Simulation summary

| Formula | Case | Theory | Remark | Result |
|---|---|---|---|---|
| aluminum on the silicon site near the interface of SiO<sub>2</sub> on polar-face Al<sub>0.25</sub>Ga<sub>0.75</sub>N | 5.7 Å deep in a-SiO<sub>2</sub> on N-face Al<sub>0.25</sub>Ga<sub>0.75</sub>N (000-1), interface 2, 4 O neighbours | DFT-HSE06 | one site in one model; a metastable level; includes a wider rearrangement of the stack; involves a charge at which the stack's own anions bond to each other; not converged with the cell's size; this method missed its lab check; includes rebonding | vertical CTL from q = +2 to q = +1 with respect to the Al<sub>0.25</sub>Ga<sub>0.75</sub>N VBM 2.62 eV; Franck-Condon relaxation energy in charge state +1 after the vertical transition from +2 1.89 eV; ΔQ (+2/+1) 11.7 amu^½ Å |
| gallium on the silicon site near the interface of Si<sub>3</sub>N<sub>4</sub> on polar-face Al<sub>0.25</sub>Ga<sub>0.75</sub>N | 2.8 Å into the amorphous Si3N4 from interface 2, the N face, (000-1), of Al0.25Ga0.75N against Si3N4, at a site bonded to 4 N | DFT-HSE06 | one site in one model; one charge is only metastable; not converged with the cell's size; this method missed its lab check; includes rebonding | vertical CTL from q = -2 to q = -1 with respect to the Al<sub>0.25</sub>Ga<sub>0.75</sub>N VBM 2.84 eV; Franck-Condon relaxation energy in charge state -1 after the vertical transition from -2 2.23 eV; ΔQ (-1/-2) 4.4 amu^½ Å |